At the HSE level, a (001) film of EuCrO3 (about 8 Å thick, with Se for the outermost O) shows a work function of 5.88 eV.
At the vdW-DF2 level, an isolated sheet of Ti3Te2 (I4/mmm, no. 139) (1L) shows a work function of 4.31 eV.
According to HSE03, the (110) surface of SrMgLaIn (F-43m) (5.6 Å film) has a work function of 2.67 eV.
According to r²SCAN, a Ni2YbP2(100) slab (I4/mmm, no. 139) (film thickness 11.5 Å) has a work function of 4.01 eV.
According to HISS, a Ga3CuEu(100) slab (I4mm, no. 107) (film thickness 6.3 Å) (remark: not the ground state) has a work function of 3.98 eV.
According to r2SCAN+D3(BJ), an isolated sheet of ZrCl (P-3m1, no. 164) (2-layer-thick film) has a work function of 4.50 eV.
At the r²SCAN level, a (101) film of ScTa2Ga4 (about 13 Å thick (on the ordered crystal's own axes), with Al for the outermost Ga) shows a work function of 4.63 eV.
At the r²SCAN level, a Ni2CoV2Si4(100) slab (I4mm, no. 107) (film thickness 5.7 Å) shows a work function of 4.49 eV.
At the HSE level, a Mo2V(010) slab (Cmcm, no. 63) (film thickness 19.5 Å) shows a work function of 4.62 eV.
According to LDA, an InZrSc(100) slab (I4mm, no. 107) (film thickness 6.6 Å) has a work function of 3.15 eV.
At the r2SCAN+SOC level, an ordered RuGe0.5Si0.5(110) slab (Fm-3m, no. 225) (film thickness 4.2 Å) shows a work function of 4.74 eV.
According to HSE, a slab cut parallel to the (100) plane of Mn2CaNP (approximately 7 Å thick, indexed in the ordered unit cell, with Fe on the outermost Mn sites) (remark: doubtful) has a work function of 3.50 eV.
According to r2SCAN+SOC, the (11-20) surface of IrPd5 (P-6m2) (4.1 Å film) has a work function of 4.70 eV.
At the r2SCAN+D3(BJ) level, the (100) surface of Ca2Cu2Ga (C2/c) (13.7 Å film) shows a work function of 2.52 eV.
According to r²SCAN, a CuNiSrSi(11-20) slab (R3m, no. 160) (film thickness 4.0 Å) has a work function of 3.32 eV.
At the GGA-PBEsol level, the (11-20) surface of CoPtNi3 (R3m) (5.1 Å film) shows a work function of 4.78 eV.